DFT results

formula  space group  system  method  remark  result  measured
tetragonal barium dioxide  I4/mmm, #139  -  r²SCAN  -  dν/dP of the highest-wavenumber mode 4.7 cm-1/GPa; γ_i of the highest-frequency mode 0.40; minimum phonon Gruneisen parameter with a low-frequency cutoff of 50 cm-1 0.4; bulk modulus 77 GPa  bulk modulus 105 GPa
NaCl-type holmium monobismuthide  -  mobile holes (h⁺)  r2SCAN + spin-orbit coupling  The undoped crystal's own electrons and holes change the coefficient by 10 μV/K or more up to 10²¹ per cm³ at 300 K, up to 10²¹ at 600 K and up to 10²¹ at 900 K, and the second set's often at heavier doping and lower temperature too. Those values, of which some even have their sign reversed, hang on the overlap, and on giving electrons and holes the same relaxation time. r2SCAN can close a real gap. In the DFT code and without spin-orbit coupling, HSE06 gives these bands no gap  absolute Seebeck coefficient S(T = 600 K) at doping level N = 1e+18 cm⁻³ -12 μV/K; absolute Seebeck coefficient S(T = 600 K) at doping level N = 1e+19 cm⁻³ -12 μV/K; absolute Seebeck coefficient S(T = 600 K) at doping level N = 1e+20 cm⁻³ -12 μV/K; absolute Seebeck coefficient S(T = 600 K) at doping level N = 1e+21 cm⁻³ -1 μV/K  -
rhombohedral BaNb2O3(PO4)2  R-3m, #166  n-type carriers  HSE06 + spin-orbit coupling  -  absolute Seebeck coefficient S(T = 300 K) at doping level N = 1e+18 cm⁻³ -526 μV/K; absolute Seebeck coefficient S(T = 300 K) at doping level N = 1e+19 cm⁻³ -329 μV/K; absolute Seebeck coefficient S(T = 300 K) at doping level N = 1e+20 cm⁻³ -147 μV/K; absolute Seebeck coefficient S(T = 300 K) at doping level N = 1e+21 cm⁻³ -132 μV/K  -
orthorhombic Zr3ZnN  Cmcm, #63  -  r²SCAN  -  phonon energy ħω below which 50% of the resistivity ρ(77 K) arises 15 meV  -